Calculated properties

an adatom of Cs on free-standing monolayer 2H-WS2 by dielectric-dependent range-separated hybrid r2SCAN (remark: a shallow level, mostly set by the cell's size; depends on the cell's size; such values missed their lab check) -> (+1/0) donor level above the valence band 2.19 eV, donor ionization energy (+1/0) 0.74 eV, ε(+1/0) − E<sub>vac</sub> -4.24 eV
rutile SnO<sub>2</sub> [P4<sub>2</sub>/mnm], N-vacancy pair (N<sub>O</sub>–V<sub>O</sub>), ground-state structure at each charge state q by DD-r2SCAN (remark: not checked against measurements) -> (+2/+1) double donor level above the valence band 2.08 eV, linear pressure coefficient of ε(+2/+1) − E<sub>VBM</sub> -5 meV/GPa, rate of change with pressure of E<sub>C</sub> − E<sub>T</sub> for the (+2/+1) level 59 meV/GPa
4H-SiC [P63mc], Ge on C's site, on the 2b site with 4 Si neighbours at a mean 1.88 Å by DD-RSH-CAM -> (+1/0) donor level above the valence band 0.57 eV, donor ionization energy (+1/0) 2.77 eV
2H-MoS2 [P63/mmc], interstitial Co by DD-RSH-CAM (remark: a lower state may be missing; less sure for a partly filled d or f shell; a charge may not be stable; this method missed its lab check) -> (+1/0) donor level above the valence band 1.20 eV, donor ionization energy (+1/0) 0.27 eV, acceptor ionization energy (0/-1) 1.32 eV, (0/-1) acceptor level below the conduction band 0.15 eV
ordered Hf<sub>0.5</sub>Zr<sub>0.5</sub>O<sub>2</sub> [P-1], As interstitial (As<sub>i</sub>), alloy with ordered site occupancies by r2SCAN with HSE06 band edges (remark: a lower state may be missing; the host's gap may be too narrow) -> (+3/+1) transition level above the valence band 2.83 eV, (+3/+1) transition level below the conduction band 2.54 eV, (+1/-1) transition level above the valence band 4.04 eV, (+1/-1) transition level below the conduction band 1.34 eV, (-1/-3) transition level above the valence band 4.32 eV, (-1/-3) transition level below the conduction band 1.05 eV
sinoite (Si<sub>2</sub>ON<sub>2</sub>), Ru incorporated on the Si sublattice (Ru<sub>Si</sub>) by HSE06 hybrid DFT (remark: less sure for a partly filled d or f shell; the carriers may be the host's own; a charge may not be stable; the host's gap may be too narrow) -> (-3/-4) transition level above the valence band 6.27 eV, (-3/-4) transition level below the conduction band 0.32 eV
α-quartz SiO<sub>2</sub> [P3<sub>2</sub>21], Al interstitial (Al<sub>i</sub>) by G0W0@r2SCAN + r2SCAN relaxation energies (remark: a lower state may be missing; the host's gap may be too narrow; the carriers probably lie mostly on the host's atoms; not converged with the cell's size; not checked against measurements) -> (+1/-1) transition level above the valence band 6.99 eV
zincblende Si<sub>0.5</sub>Ge<sub>0.5</sub>, Hg incorporated on the Si sublattice (Hg<sub>Si</sub>), atomically ordered alloy, net magnetization 2 μB/cell (q = 0), 1 μB/cell (q = -1) by r2SCAN meta-GGA (remark: the spin is unsure; this method missed its lab check) -> acceptor ionization energy (0/-1) 0.26 eV, (0/-1) acceptor level below the conduction band 0.51 eV
β-Si<sub>3</sub>N<sub>4</sub>, Gd incorporated on the Si sublattice (Gd<sub>Si</sub>) by G0W0@r2SCAN + r2SCAN relaxation energies (remark: the host's gap may be too narrow; not converged with the cell's size; not checked against measurements; 4f levels left out) -> acceptor ionization energy (0/-1) 1.27 eV
N_O in amorphous In-Ga-Zn-O (In:Ga:Zn = 3:2:1), on the oxygen site formerly bound to gallium at 1.87 Å, zinc at 2.04 and 2.09 Å and indium at 2.10 Å by HSE06 hybrid DFT (remark: a learned potential made the glass; not checked against measurements, and a related check on crystals missed; one site in one model; includes a lasting rearrangement of the glass) -> (+1/-1) transition level above the valence band 1.42 eV
monoclinic HfO2 [P21/c], La on Hf's site, net spin 1 μB at charge 0 and 0 μB at charge -1 by DD-r2SCAN -> acceptor ionization energy (0/-1) 1.20 eV, (0/-1) acceptor level below the conduction band 5.38 eV
wurtzite GaN, F-P pair (F<sub>N</sub>–P<sub>N</sub>), ground-state structure at each charge state q by r2SCAN meta-GGA (remark: its two charges lie on unlike sites or axes; not checked against measurements) -> (+2/0) transition level above the valence band 1.70 eV, linear pressure coefficient of ε(+2/0) − E<sub>VBM</sub> -5 meV/GPa, rate of change with pressure of E<sub>C</sub> − E<sub>T</sub> for the (+2/0) level 40 meV/GPa
β-Ga2O3 [C2/m], Zr on Ga's site, on the 4i site with 6 O neighbours at a mean 2.00 Å by DD-RSH-CAM + a hydrogenic model with r2SCAN's band mass (remark: less sure for a partly filled d or f shell; the host's gap may be too wide; this method missed its lab check) -> (+1/0) donor level above the valence band 5.71 eV, donor ionization energy (+1/0) 0.03 eV
ferroelectric LiNbO<sub>3</sub>, P incorporated on the O sublattice (P<sub>O</sub>) by HSE06 hybrid DFT (remark: an unsure finite-size correction; the host's gap is unsure; not checked against measurements) -> (+5/+3) transition level above the valence band 3.18 eV, (+5/+3) transition level below the conduction band 2.05 eV
P_Te in free-standing monolayer 2H-MoTe<sub>2</sub> by HSE06 hybrid DFT (remark: a charge is only barely stable; such values missed their lab check) -> (+1/0) donor level above the valence band 0.07 eV, donor ionization energy (+1/0) 1.50 eV, ε(+1/0) − E<sub>vac</sub> -5.15 eV
ferroelectric orthorhombic ZrO<sub>2</sub>, Ag incorporated on the Zr sublattice (Ag<sub>Zr</sub>) by DD-RSH-CAM (remark: less sure for a partly filled d or f shell; a charge may not be stable) -> acceptor ionization energy (0/-1) 1.77 eV, (0/-1) acceptor level below the conduction band 4.70 eV, (-1/-2) double acceptor level above the valence band 2.01 eV, (-1/-2) double acceptor level below the conduction band 4.46 eV
Aurivillius-phase SrBi<sub>2</sub>Ta<sub>2</sub>O<sub>9</sub> [Cmc2<sub>1</sub>], K incorporated on the Bi sublattice (K<sub>Bi</sub>) by r2SCAN with HSE06 band edges (remark: the host's gap is unsure; the carriers probably lie mostly on the host's atoms) -> (+2/+1) double donor level above the valence band 1.13 eV, (+2/+1) double donor level below the conduction band 2.64 eV
tetragonal GeO<sub>2</sub>, Si incorporated on the O sublattice (Si<sub>O</sub>) by HSE06 hybrid DFT (remark: the host's gap may be too narrow) -> (+4/+2) transition level above the valence band 2.42 eV, (+4/+2) transition level below the conduction band 1.39 eV, (+2/0) transition level above the valence band 3.33 eV, (+2/0) transition level below the conduction band 0.47 eV
S-site Te in free-standing 1T-HfS<sub>2</sub> single layer by r2SCAN+rVV10 + SOC (remark: such values missed their lab check) -> (+2/0) transition level above the valence band -0.27 eV, (+2/0) transition level below the conduction band 1.83 eV, ε(+2/0) − E<sub>vac</sub> -6.91 eV
substitutional N at the Zr site in a freestanding β-ZrNCl monolayer by r2SCAN+rVV10 (remark: such values missed their lab check) -> (+1/-1) transition level above the valence band 1.08 eV, (+1/-1) transition level below the conduction band 1.12 eV, ε(+1/-1) − E<sub>vac</sub> -5.87 eV
cubic Dy<sub>2</sub>O<sub>3</sub>, Cl incorporated on the O sublattice (Cl<sub>O</sub>) by HSE06 hybrid DFT (remark: a lower state may be missing; the host's gap may be too narrow; this method missed its lab check; 4f levels left out) -> (+1/0) donor level above the valence band 4.76 eV, donor ionization energy (+1/0) 0.71 eV
Si-I, Ge–vacancy pair (Ge<sub>Si</sub>–V<sub>Si</sub>), spin state with total moment 1 μB for defect charge -1 and 0 μB for defect charge -2, metastable form of the defect at charge -1 by r2SCAN meta-GGA (remark: one charge would lose its carrier to a band; this method missed its lab check) -> (-1/-2) double acceptor level above the valence band 0.78 eV, (-1/-2) double acceptor level below the conduction band 0.00 eV
2H-MoSe<sub>2</sub>, Ti incorporated on the Mo sublattice (Ti<sub>Mo</sub>) by DD-RSH-CAM (remark: less sure for a partly filled d or f shell; a lower state may be missing; this method missed its lab check) -> acceptor ionization energy (0/-1) 0.26 eV, (0/-1) acceptor level below the conduction band 1.13 eV
ordered Sc<sub>0.125</sub>Al<sub>0.875</sub>N [Cm], Cr incorporated on the Sc sublattice (Cr<sub>Sc</sub>), alloy with ordered site occupancies by G0W0@r2SCAN + r2SCAN relaxation energies (remark: less sure for a partly filled d or f shell; an unsure finite-size correction; the carriers may be the host's own; a charge may not be stable; the host's gap may be too narrow; not converged with the cell's size; not checked against measurements) -> (+3/+2) triple donor level above the valence band 0.51 eV
S substituting for O in free-standing monolayer SnO by rev-vdW-DF2 (remark: an unsure charge correction; such values missed their lab check) -> (-1/-2) double acceptor level above the valence band 3.15 eV, (-1/-2) double acceptor level below the conduction band -0.10 eV, ε(-1/-2) − E<sub>vac</sub> -2.44 eV
Pt-site Ir in free-standing 1T-PtS<sub>2</sub> single layer by dielectric-dependent range-separated hybrid r2SCAN (remark: such values missed their lab check) -> (+1/0) donor level above the valence band 0.27 eV, donor ionization energy (+1/0) 2.89 eV, ε(+1/0) − E<sub>vac</sub> -6.99 eV, acceptor ionization energy (0/-1) 1.40 eV, (0/-1) acceptor level below the conduction band 1.76 eV, ε(0/-1) − E<sub>vac</sub> -5.86 eV
hexagonal La2O3 [P-3m1], Ru on La's site by DD-RSH-CAM (remark: less sure for a partly filled d or f shell; r2SCAN misplaces the host's 4f levels; the host's gap may be too wide) -> (+2/0) transition level above the valence band 2.57 eV, (+2/0) transition level below the conduction band 3.71 eV, acceptor ionization energy (0/-1) 3.89 eV, (0/-1) acceptor level below the conduction band 2.39 eV, (-1/-2) double acceptor level above the valence band 4.62 eV, (-1/-2) double acceptor level below the conduction band 1.67 eV
Pb_Se in free-standing monolayer 2H-WSe<sub>2</sub> by r2SCAN+rVV10 + SOC (remark: such values missed their lab check) -> (+1/0) donor level above the valence band -0.09 eV, donor ionization energy (+1/0) 1.50 eV, ε(+1/0) − E<sub>vac</sub> -5.18 eV, acceptor ionization energy (0/-1) 0.93 eV, (0/-1) acceptor level below the conduction band 0.48 eV, ε(0/-1) − E<sub>vac</sub> -4.16 eV
a vacancy of Ge in free-standing monolayer GeS (puckered) by rev-vdW-DF2 (remark: such values missed their lab check) -> (0/-2) transition level above the valence band 1.14 eV, (0/-2) transition level below the conduction band 0.52 eV, ε(0/-2) − E<sub>vac</sub> -4.02 eV
extra C atom at an interstitial site inside free-standing monolayer InSe by r2SCAN+rVV10 (remark: the same atoms are lower as another defect; such values missed their lab check) -> (+1/0) donor level above the valence band 0.61 eV, donor ionization energy (+1/0) 1.47 eV, ε(+1/0) − E<sub>vac</sub> -5.66 eV, acceptor ionization energy (0/-1) 1.46 eV, (0/-1) acceptor level below the conduction band 0.61 eV, ε(0/-1) − E<sub>vac</sub> -4.81 eV
interstitial Au in a-Si:H with 10 at.% H, averaged over cells with only the lowest-energy site of each counted by r2SCAN+rVV10 on r2SCAN geometries (remark: not checked against measurements; a learned potential made the glass) -> (+1/-1) transition level above the valence band 0.44 eV
Zr-site Se in free-standing 1T-ZrSe<sub>2</sub> single layer by dielectric-dependent range-separated hybrid r2SCAN (remark: such values missed their lab check) -> (0/-2) transition level above the valence band 1.54 eV, (0/-2) transition level below the conduction band 0.28 eV, ε(0/-2) − E<sub>vac</sub> -4.95 eV